According to r2SCAN, an In atom (with a share of the trapped electrons; neighbours O at 2.18, 2.21 and 2.24 Å; nearest metal Ga at 2.66 Å; 1.88 Å from the defect) at an O vacancy holding one H (charge -1; as H on metal; the missing O was bonded to 1 In, 1 Ga and 1 Zn; nearest metals Ga at 1.6 Å, In at 1.9 Å, Zn at 1.9 Å, Ga at 3.2 Å and In at 3.5 Å) in amorphous InGaZnO4 quenched at 3 K/ps (remark: a learned potential made the glass; metals trap two of the electrons, and in HSE06 such forms are almost never as stable as charge +1; includes a lasting rearrangement of the glass) has an increase in s-electron count within the atomic sphere relative to the same atom without the defect of 0.18.
At the PBEsol on HSE06 geometries level, a complex of F on the C site and vanadium on the Si site in 4H-silicon carbide (4H polytype, charge 0, spin 1, on the hexagonal site of Si and the quasi-cubic site of C, about Cs symmetry, nucleus: Si with 4 C at 1.87 to 1.90 Å, 3.16 Å from the atom with the most spin, mean of 2 alike) (remark: the isotropic part lacks core polarization) shows a ²⁹Si Fermi contact term of -10.3 MHz and a ²⁹Si dipolar hyperfine coupling T (A∥ = a_iso + 2T) of -0.56 MHz.
At the r2SCAN on r2SCAN+rVV10 geometries level, intact adsorbed NMe3 on hydroxylated monoclinic ZrO2(-111) surface (4.5 bridging OH/nm²) (coverage 0.75 per nm²) shows a change in vacuum level on adsorption (after minus before) of -0.32 eV.
According to ωB97M-V//ωB97X-D3(BJ), the gas-phase dissociative ionization e⁻ + MgCp(NEt2) → Mg(NEt2) + Cp⁺ + 2 e⁻ (remark: not checked against measurements) has a minimum energy thermochemically required for the reaction at 0 K of 12.03 eV.
At the optB88-vdW//rev-vdW-DF2 level, the decomposition of the PH adsorbate to H and P adatoms on mixed Al/Ru-terminated RuAl(110) (remark: not checked against measurements) shows a reaction energy with each species adsorbed separately of -0.86 eV.
At the ωB97M-V/C-PCM//B3LYP-D4 level, OH⁻-mediated Si–N bond breaking in the SiF3-N(SiH3)2 cluster model of silicon nitride in water (no further explicit waters, etchant at 1 mol/L, associative path) (remark: this method missed its lab check; the change with temperature is unreliable; with so few waters the barrier may be far off; ωB97M-V's Si-N barriers are far below those from measured etch rates) shows a log10 of the per-bond transition state theory rate in s⁻¹ at 80 °C in 1 M etchant of -1.3.
At the r2SCAN level, one H substituting for O in amorphous In-W-Zn oxide (In:W:Zn = 3:1:2) (charge -1, with H bonded to Zn at 1.71 Å, Zn at 1.87 Å, and 2.79 Å from the nearest O) (remark: a learned potential made the glass; this method's wavenumbers just missed their lab check) shows a wavenumber of the stiffest harmonic H mode of 1265 cm^-1 and a QB(H) of -0.45 e.
At the RPBE//r2SCAN+rVV10 level, the reaction CCTBA → CO* + C11H10Co2O5* (dissociative adsorption) on Al(111) surface, no adsorbates or surface termination groups (1.10 nm² cell) (remark: r2SCAN+rVV10 missed its lab check on barriers) shows a ΔE‡ measured from the infinitely separated reactants of 1.87 eV and an activation energy of the reverse reaction of 0.37 eV.
At the r2SCAN ΔSCF on r2SCAN+rVV10 geometries level, a surface O atom (bonded to H and 2 La, and to Ti of the adsorbate; 0.1 Å above the adsorbate-free surface's top heavy atom) beside the adsorbed product of the step O-Ti(NMe2)3* + H2O → O-Ti(NMe2)2(OH)* + HNMe2 (earlier: Ti(NMe2)4 binds at O-H and loses NMe2 as HNMe2) on hydroxylated (0001) slab of hexagonal La2O3 (OH coverage: 10.0 nm⁻²) (coverage 0.83 per nm²) (remark: its lab check passed, but had no case like this; one of several forms of this termination; the surface is metastable, as it has a lower form; the substrate's O line converged slowly; the product may have lower forms; a little less sure, as it converged slowly) shows an O 1s core-level shift with respect to the substrate line of 2.61 eV and a final-state relaxation term in BE(O 1s) − BE(substrate O 1s) of 1.24 eV.
According to LAK on r2SCAN geometries, a Zn atom (bonded to 4 O; 2.39 Å from the defect) at interstitial H (charge +1; as a hydroxyl; nearest metals Zn at 2.4 Å, Zn at 2.5 Å, Zn at 2.6 Å, Zn at 2.6 Å and Ga at 2.8 Å) in a-Ga-Zn-O (cation ratio Ga:Zn = 1:5) (remark: such values missed their lab check; a learned potential made the glass; the sign means little, as η is near 1) has a nuclear quadrupole coupling constant C_Q of ⁶⁷Zn of 15.1 MHz.
At the r2SCAN level, P42/nmc tetragonal HfO2 containing 6.25% calcium and 12.5% tantalum on the metal sites (stress-free, one quasi-random Hf26Ta4Ca2O64 cell) (remark: the same calculation in r2SCAN+rVV10 missed its lab check; the tetragonal cell is distorted, and is tetragonal only on average) shows a mean static relative permittivity at constant strain of 43.0, a lowest principal clamped static permittivity ε^S of 17.8, an intermediate principal low-frequency dielectric constant at constant strain, ionic plus electronic of 39.5 and a largest principal static dielectric constant at fixed strain of 71.6.
At the TASK level, a V_N–H complex near the Si3N4/polar Al0.25Ga0.75N interface (1.2 Å into the amorphous Si3N4 from interface 1, the metal face, (0001), of Al0.25Ga0.75N against Si3N4) (remark: one site in one model; shallow levels aren't counted; the passivant doesn't stay bonded at the defect; its depth differs with its charge) shows a stable charge state at the VBM of Al0.25Ga0.75N of 4 e and a stable charge q at the Al0.25Ga0.75N conduction-band edge Fermi level position of 0.00 e.
At the rev-vdW-DF2 level, the band of the scissor of NH2 bonded to Hf and Si (one mode per cell) at the reacting site before the step N-Hf(NH2)(NEtMe)2* + NH3 → N-Hf(NH2)2(NEtMe)* + HNEtMe (earlier: Hf(NEtMe)4 binds at N-H and loses NEtMe as HNEtMe, then NH3 replaces the grafted group's NEtMe with NH2, releasing HNEtMe) on β-Si3N4(0001) with surface densities of 6.0 nm⁻² for NH2 and 6.0 nm⁻² for NH (1.5 nm² cell) (remark: not checked against measurements) shows an IR intensity per cell with the field normal to the surface of 3.1 km/mol.
According to HSE06 on r2SCAN geometries, an O atom (bonded to 2 In and 2 Zn at 1.99 to 2.21 Å) in amorphous In-Ga-Zn-O (In:Ga:Zn = 2:1:2) (defect-free, quenched sample 5) (remark: such values missed their lab check; a learned potential made the glass) has a ¹⁷O C_Q of 2.46 MHz.
According to LAK on r2SCAN geometries, a Ga atom (bonded to 4 O; 3.88 Å from the defect) at an O vacancy with one H 2.7 Å away (charge -1; as H on metal; the missing O was bonded to 2 In and 2 Zn; the metals nearest to the vacant site are In at 1.7 Å, Zn at 1.9 Å, In at 2.0 Å, Zn at 2.7 Å and Ga at 3.6 Å) in amorphous In-Ga-Zn-O (In:Ga:Zn = 5:1:6) (remark: such values missed their lab check; a learned potential made the glass; it may ionize in a larger cell; metals trap two of the electrons, and in HSE06 such forms are almost never as stable as charge +1) has a ⁷¹Ga quadrupolar coupling constant C_Q of 7.4 MHz.
At the HSE06 level, the Sn-vacancy pair (Sn_Ga–V_As) in cubic gallium arsenide (net spin 0 μB at charge +2 and 1 μB at charge +1) (remark: one charge is never the lowest (negative U); such values missed their lab check) shows a ΔE_rel at q = +2, initial geometry q = +1 of 0.35 eV, a HR factor, q = +2, starting at the q = +1 geometry of 31, an effective vibrational quantum ħΩ at charge +2 along the generalized coordinate Q between charge states +2 and +1 of 11 meV, a ΔE_rel at q = +1, initial geometry q = +2 of 0.46 eV, a HR factor, q = +1, starting at the q = +2 geometry of 36 and an effective vibrational quantum ħΩ at charge +1 along the generalized coordinate Q between charge states +2 and +1 of 13 meV.
According to PBEsol on HSE06 geometries, an Ag interstitial defect (Ag_i) in baddeleyite-type hafnium oxide (charge 0, spin 1/2, about C1 symmetry, nucleus: Ag with 3 O at 2.13 to 2.32 Å and 4 Hf at 2.57 to 2.83 Å, part of the defect and with the most spin) (remark: transition-metal guests' couplings missed their lab check; this charge is never the stable one) has an anisotropic ¹⁰⁷Ag hyperfine constant b (A∥ = a + 2b) of -8.32 MHz.
According to r2SCAN, an In atom (bonded to 5 O; 3.46 Å from the defect) at an O vacancy (charge +2; the missing O was bonded to 3 In and 1 Ga; nearest metals Ga at 2.0 Å, In at 2.3 Å, In at 2.4 Å, In at 2.9 Å and In at 3.5 Å) in amorphous In-Ga-Zn oxide (In:Ga:Zn = 10:1:1) (remark: such values missed their lab check, which had only other elements; a learned potential made the glass; includes a lasting rearrangement of the glass) has a ¹¹⁵In quadrupolar coupling constant C_Q of -210 MHz and a quadrupolar asymmetry parameter ηQ of 0.55.
At the PBE0-D3(BJ) level, gaseous [RhCl(CO)2]2 shows a molecular dipole of 0.76 D.
According to PW6B95-D3(BJ)//ωB97X-D3(BJ) (ωB97X-V for some structures), gas-phase ligand exchange between MoHCl4 and SiH4 to form MoH2Cl3 and SiH3Cl (remark: not checked against measurements) has a 298 K activation enthalpy for the doublet channel measured from the separated-reactant asymptote of 33.7 kJ mol⁻¹.
According to r2SCAN, vacancy-mediated migration of Zn in ditantalum nitride [#162] (on Ta's site, paired with a vacancy of Ta) has a net Bader charge of the Zn atom in the transition state of 0.11 e, a Zn magnetic moment at the saddle point of 0 Bohr magnetons, a relaxation volume at the saddle point of -0.2 Å3, a shortest Zn-N interatomic distance at the saddle point of 2.15 angstrom and a shortest Zn-Ta interatomic distance at the saddle point of 2.59 angstrom.
According to binary-encounter-Bethe (BEB) theory on G0W0 levels//ωB97X-D3(BJ), gaseous SiF3(NCO) (name: trifluoro(isocyanato)silane) (remark: this method missed its lab check) has a σ_max (total electron-impact ionization) of 9.68 Å².
At the r2SCAN+rVV10 level, initially bare tetragonal SrTiO3(001), SrO-ended, after replacing 2.5 O per nm² by S (1.21 nm² cell) (remark: from a provisional projection) shows an average S–Ti ICOHP of added S atoms bonded to 4 Sr and 1 Ti of -1.83 eV, a mean ICOBI(S–Ti) bond order, added S bonded to 4 Sr and 1 Ti of 0.39, a ⟨ICOHP⟩_S–Sr for added S bonded to 4 Sr and 1 Ti of -1.18 eV and a mean S-Sr bond order ICOBI for added S bonded to 4 Sr and 1 Ti of 0.19.
According to r2SCAN ΔSCF on r2SCAN+rVV10 geometries, a Si atom (bonded to 3 H, and to O of the surface) of intact adsorbed SiH4 on hydroxylated (0001) slab of wurtzite ZnO (bridging OH: 5.6 nm⁻²) (coverage 0.92 per nm²) (remark: not checked against measurements; the slab has an unscreened polarization field; at best metastable, as a reacted form is lower; a bond of the surface opens) has a Si 2p3/2 binding energy shift relative to Si bonded to 4 H in gas-phase SiH4 of -2.85 eV, a Si 2p3/2 BE shift, initial-state part (reference: Si bonded to 4 H in gas-phase SiH4) of -0.84 eV and a screening contribution to the Si 2p3/2 binding energy shift with respect to Si bound to 4 H atoms in gaseous SiH4 of -2.01 eV.